crystal & space group & system & method & result \\
\hline
orthorhombic intermetallic La$_2$Ni$_2$Ga & Cmmm & neutral missing La atom, 30-atom supercell, referenced to the pure elements & r²SCAN & defect formation energy 3.18 eV \\
(11$\bar{2}$0)-oriented trigonal AlGa$_3$PSb$_3$ surface & P3m1 & film thickness 4.2 Å & GGA-PBEsol & surface energy 0.46 J/m² \\
(101)-oriented tetragonal intermetallic Rh$_5$Ni$_4$ surface & I4/mmm & film thickness 13.2 Å & HISS & calculated band gap 0.00 eV \\
rhombohedral SrSi$_2$ (strontium silicide) & R$\bar{3}$m & Eu-on-Sr substitution, 1 of 8 replaced & GGA-PBEsol & substitution energy -0.32 eV \\